[r2SCAN] Rh3F4 in P1 (remark: the magnetic order is undecided): maximum local magnetic moment = 1.23 μB, Js = 0.03 T, Fermi-level spin polarization magnitude = 3 %, E(lowest non-FM order) − E(FM) = -4 meV per magnetic atom
[r2SCAN] Mn2AuGa in Fm-3m: maximum local magnetic moment = 3.99 μB, Js = 0.00 T, Fermi-level spin polarization magnitude = 0.00 %, E(lowest non-FM order) − E(FM) = -33 meV per magnetic atom
[r2SCAN] Mo3Al4B2 in Cmcm: maximum local magnetic moment = 0.54 μB, Js = 0.00 T, Fermi-level spin polarization magnitude = 0.00 %, E(lowest non-FM order) − E(FM) = -20 meV per magnetic atom
[r2SCAN+U] RbTlFeCrVO5(PO4) in Pnma (remark: the magnetic order is undecided): maximum local magnetic moment = 3.89 μB, Js = 0.11 T, E(lowest non-FM order) − E(FM) = -40 meV per magnetic atom
[r2SCAN+rVV10] CuMnCrO4 in Imma: maximum local magnetic moment = 2.66 μB, Js = 0.00 T, E(lowest non-FM order) − E(FM) = -8 meV per magnetic atom
[HSE06+D3] RuPoBr6 in P-1 (remark: the magnetic order is undecided): maximum local magnetic moment = 0.75 μB, Js = 0.00 T
[r2SCAN] Co2NbSi in I4/mmm: maximum local magnetic moment = 1.46 μB, Js = 0.69 T, Fermi-level spin polarization magnitude = 97 %, E(lowest non-FM order) − E(FM) = 77 meV per magnetic atom
[r2SCAN] MnCo2CuAl4 in Cmmm: maximum local magnetic moment = 2.37 μB, Js = 0.09 T, Fermi-level spin polarization magnitude = 23 %, E(lowest non-FM order) − E(FM) = -6 meV per magnetic atom
[r2SCAN] LiFe2Pd3Al6 in P-3m1: maximum local magnetic moment = 1.92 μB, Js = 0.00 T, Fermi-level spin polarization magnitude = 0.00 %, E(lowest non-FM order) − E(FM) = -75 meV per magnetic atom
[r2SCAN] HoTi2Al in Pbcm (remark: 4f moments left out; the magnetic order is undecided): maximum local magnetic moment = 0.93 μB, Js = 0.00 T, Fermi-level spin polarization magnitude = 0.00 %
[r2SCAN+U] BaCuFeO3 in Pc: maximum local magnetic moment = 3.67 μB, Js = 0.00 T, E(lowest non-FM order) − E(FM) = -264 meV per magnetic atom
[r2SCAN] NbOF in R-3: maximum local magnetic moment = 0.11 μB, Js = 0.10 T, Fermi-level spin polarization magnitude = 4 %, E(lowest non-FM order) − E(FM) = 8 meV per magnetic atom
[r2SCAN+rVV10] TiIr2O7 in Cmmm: maximum local magnetic moment = 0.43 μB, Js = 0.00 T, E(lowest non-FM order) − E(FM) = -20 meV per magnetic atom
[r2SCAN] BaMn2BiAs in I4mm: maximum local magnetic moment = 4.04 μB, Js = 0.00 T, E(lowest non-FM order) − E(FM) = -327 meV per magnetic atom
[r2SCAN] Ba2CoN in I4/mcm: maximum local magnetic moment = 1.34 μB, Js = 0.00 T, Fermi-level spin polarization magnitude = 0.00 %, E(lowest non-FM order) − E(FM) = -177 meV per magnetic atom
[r2SCAN+U] NiSc2O5 in P21/m: maximum local magnetic moment = 1.17 μB, Js = 0.00 T, E(lowest non-FM order) − E(FM) = -52 meV per magnetic atom
[r2SCAN+U+rVV10] CrTiF8 in P-1 (remark: the magnetic order is undecided): maximum local magnetic moment = 1.55 μB, Js = 0.18 T, E(lowest non-FM order) − E(FM) = 0.0 meV per magnetic atom
[r2SCAN+U] La2VO5 in I41/amd: maximum local magnetic moment = 0.73 μB, Js = 0.00 T, E(lowest non-FM order) − E(FM) = -1 meV per magnetic atom
[r2SCAN+U] Ba3Ni2SeO9 in R3m: maximum local magnetic moment = 1.63 μB, Js = 0.00 T, E(lowest non-FM order) − E(FM) = -7 meV per magnetic atom
[r2SCAN] Na12Co5Sn31 in C2 (remark: the magnetic order is undecided): maximum local magnetic moment = 1.56 μB, Js = 0.01 T, Fermi-level spin polarization magnitude = 19 %, E(lowest non-FM order) − E(FM) = -8 meV per magnetic atom
[r2SCAN+U] TiGeO2 in Pmma (remark: the magnetic order is undecided): maximum local magnetic moment = 0.17 μB, Js = 0.00 T, Fermi-level spin polarization magnitude = 0.00 %, E(lowest non-FM order) − E(FM) = 0.0 meV per magnetic atom
[r2SCAN+U] KCr2OsO6 in P6322 (remark: the magnetic order is undecided): maximum local magnetic moment = 2.43 μB, Js = 0.00 T, E(lowest non-FM order) − E(FM) = -50 meV per magnetic atom
[r2SCAN] LaF in C2 (remark: the magnetic order is undecided): maximum local magnetic moment = 0.22 μB, Js = 0.01 T, Fermi-level spin polarization magnitude = 2 %, E(lowest non-FM order) − E(FM) = 3 meV per magnetic atom
[r2SCAN] Ni8Pt in P-3m1: maximum local magnetic moment = 0.89 μB, Js = 0.72 T, Fermi-level spin polarization magnitude = 73 %, E(lowest non-FM order) − E(FM) = 6 meV per magnetic atom